MnP₂O₆ (space group I4̄2m, #121) by PBE => computed band-gap energy 3.28 eV
ordered K₁.₅Na₀.₅CrO₄ (space group P3̄m1, #164) by PBE => mass per unit volume 2.64 g cm⁻³, energy above the convex hull of competing phases -6 meV per atom, cohesive energy 4.67 eV per atom; vs experiment: density = 2.767 g/cm³ (hexagonal)
Ba₅Bi₂O₉(O₂) (space group Amm2, #38) by GW (G0W0@HSE06) => computed band-gap energy 3.87 eV
FeMoI₄Cl (space group C2/m, #12) by r2SCAN+U+rVV10 => computed band-gap energy 2.18 eV
double perovskite Ba₂LuSbO₆ by HSE06 => computed band-gap energy 5.50 eV
Re₂CoOs₄Ir (space group Amm2, #38) by r2SCAN => shear modulus 237.7 GPa, Young modulus 596 GPa
YOBr (space group P4/nmm, #129) by HSE06, on the structure from r2SCAN+D4, of the electrons alone => n_HSE06 1.944, Δn (HSE06) 0.140
U₉B₂N₉ (space group P3m1, #156) by r2SCAN => formation energy -1.30 eV per atom
K₂AgPdCl₆ (space group Fm3̄m, #225) by r2SCAN+rVV10 => cell volume per atom 24.6 Å³ per atom
RbPF₆ (space group P6₃mc, #186) by an optimally tuned hybrid (PBE-based) => optimally tuned short-range exact-exchange fraction 56.2 %, spread of the Wannier function used for tuning 3.12 Å²
MoF3 (space group R-3c) by r2SCAN => maximum on-site magnetic moment 1.68 μB, net magnetization 0.00 T, min(E_non-FM) − E_FM -40 meV per magnetic atom; vs experiment: ordered moment = 3 μB (rhombohedral VF3 type, for Mo, approximate, neutron diffraction)
As2O3 (space group P42/mbc) by PBE => mass per unit volume 4.76 g cm⁻³, energy above the convex hull of competing phases 253 meV per atom, cohesive energy 4.01 eV per atom; vs experiment: As2O3 (amorphous): density = 3.74 g/cm³ (298 K); As2O3 (arsenolite, Fd-3m): cohesive energy = 4.1007 eV per atom (0 K)
Ba₂CeSbO₆ (space group C2/m, #12) by r2SCAN (remark: the magnetic order is undecided) => maximum on-site magnetic moment 0.92 μB, net magnetization 0.07 T, min(E_non-FM) − E_FM 0.0 meV per magnetic atom
Tl₂HgO₂ (space group C2/m, #12) by HSE06 => computed minimum vertical gap between the valence and conduction bands 2.39 eV
Sr₂CoO₃F (space group Aea2, #41) by r2SCAN => computed minimum vertical gap between the valence and conduction bands 0.84 eV
PtAlO₂ (space group R3̄m, #166) by PBE => total magnetic moment per atom 0.00 μB per atom
Cs₂RhH₅ (space group Fmm2, #42) by r2SCAN => cell volume per atom 22.4 Å³ per atom
Zn3Mn5O12 (space group P1) by PBE => total magnetic moment per atom 0.00 μB per atom
LiBa2TiN3 (space group P4/nmm) by r2SCAN => mass per unit volume 5.34 g cm⁻³, cohesive energy 4.56 eV per atom, electronic DOS g(E_F) 0.03 per eV per atom
Dy₃CdC (space group Pm3̄m, #221) by r2SCAN+rVV10 => formation energy -0.44 eV per atom
RaSrSnO₄ (space group Aem2, #39) by TASK => computed energy difference ΔE_g between the smallest direct and fundamental band gaps in TASK 0.04 eV
Ba₃Cu₅O₁₀ (space group P1̄, #2) by r2SCAN => maximum on-site magnetic moment 0.50 μB, net magnetization 0.00 T, magnitude of the spin polarization at the Fermi level 0.0 %, min(E_non-FM) − E_FM -5 meV per magnetic atom
NaAg₂F₄ (space group I4/mmm, #139) by r2SCAN => total magnetic moment per atom 0.00 μB per atom
CoTiO3 (space group R-3), element: Co by PBEsol+U+V (U and V by linear response) => PBEsol+U+V max. site moment 2.60 μB